DFT results

- geminal-silanol-terminated α-quartz SiO2(0001) (9.7 OH nm⁻²), etch step (*O)2SiCl2 + HF(g) → (*O)SiCl2F + *OH (HF breaking the Si-O back bond), in-plane cell area of 1.44 nm²: rev-vdW-DF2//r2SCAN+rVV10 (remark: r2SCAN+rVV10 missed its lab check on barriers) activation barrier (from the adsorbed state) 1.46 eV, transition-state energy (relative to the separated reactants) 1.02 eV, reverse barrier 0.93 eV
- Si(111), with one Br on each top Si atom, etch step (*Si)3SiBr + HBr(g) → (*Si)2SiBr2 + *SiH (HBr breaking the Si-Si back bond), 1.15 nm² cell: HSE06-D3(BJ)//r2SCAN+rVV10 (remark: r2SCAN+rVV10 missed its lab check on barriers; a lower path may exist) activation barrier (from the adsorbed state) 3.91 eV, transition-state energy (relative to the separated reactants) 3.69 eV, reverse barrier 1.46 eV, overall barrier (largest rise from any state to a later one) 3.91 eV